DFT results

Calculations on La₂Zn₂AsSbO₂ in P4mm with PBEsol yield an elastic constant C33 of 86.45 GPa, an elastic constant C44 of 23.61 GPa and a Poisson's ratio (Hill average) of 0.295.
With HSE06, we obtain for the LaSc₅Rh₄(101) surface in P4/mmm (slab thickness = 12.6 Å) a work function of 3.3 eV.
Calculations on neutral oxygen at an interstitial site (Oᵢ) in Sc₃Cu₂Zn in P-3m1 (36-site supercell, all Δμ = 0 relative to the elemental phases) with HSE06 (remark: doubtful: it includes the strain energy of another functional's geometry) yield a formation energy of -4.0 eV.
Calculations on silver metaborate in C2/c with HSE06 yield a lattice constant a of 6.193 Å, a lattice constant b of 8.546 Å, a lattice constant c of 4.043 Å, a density of 4.979 g/cm³, a mean distance to the nearest neighbour of 1.650 Å and a β of the conventional cell of 110.1 °.
Calculations on a tellurium dopant on an indium site (Te_In) in B1 indium mononitride (on 1 of 16 sublattice sites) with HSE06 (remark: doubtful: it includes the strain energy of another functional's geometry) yield a substitution energy of 3.6 eV.
With r2SCAN, we obtain for a magnesium dopant on an aluminum site (Mg_Al) in tetragonal Pt₃Al in P4/mbm (on 1 of 8 sublattice sites) a lattice constant a of 5.475 Å, a lattice constant c of 7.899 Å, a mean distance from the doped site to its 10 nearest neighbours of 2.720 Å and a change in volume per atom of 0.336 %.
Calculations on the (100) surface of KAg2SbSe4 in I-42m (10.5 Å film) with HSE06 (remark: doubtful: the cells may differ in a second way, such as a distortion that only some of them made, so their differences needn't come from the stated change) yield a surface energy of 0.1 J/m².
Calculations on the (11-20) surface of BaVRuO6 in P312 (7.7 Å film) with r²SCAN+D3(BJ)-ATM (remark: not the ground state) yield an electron affinity of 4.6 eV.
With WC+SOC, we obtain for a (001) film of Au2Al (about 11 Å thick, with Ag for the outermost Au) a computed band gap of 0.0 eV.
Calculations on a neutral Ba interstitial in BaCaAu2As2 in P-3m1 (24-atom cell, from the pure elements) with r²SCAN+SOC (remark: doubtful: a label or description may not fit the structure that was computed) yield a formation energy of 2.5 eV.
Calculations on the Ca₄Sn₂N(001) surface in I4₁/amd (slab thickness = 14.3 Å) with HSEsol yield a computed band gap of 0.0 eV.
With PBEsol, we obtain for the (110) surface of Ca5S4Se in C2/m (7.6 Å film) an electron affinity of 2.4 eV.
Calculations on Cd substituting for Zn (next to 1 Ni and 2 Zn) in La2NiZn3 in Pmm2 (1 in 12) with PET-OMAD-S (machine-learned potential) (remark: doubtful: it relaxed to a cell whose proportions differ from the given one's by over 8%) yield a substitution energy of 0.0 eV.
With PET-OMat-S (machine-learned potential), we obtain for a neutral iridium antisite on the copper site (Ir_Cu) in IrCuAl₂ in Fm-3m (32-site supercell, all Δμ = 0 relative to the elemental phases) a formation energy of -1.4 eV.
Calculations on the neutral copper vacancy (V_Cu) (next to 10 Cu and 2 Sn) in Cu₇Sn in Fm-3m (Sn-rich environment, 32 atoms per supercell) with HSE06 (remark: doubtful: it includes the strain energy of another functional's geometry) yield a formation energy of 0.7 eV.
With TM, we obtain for CaMgAu₂ in P4/mmm a computed band gap of 0.0 eV.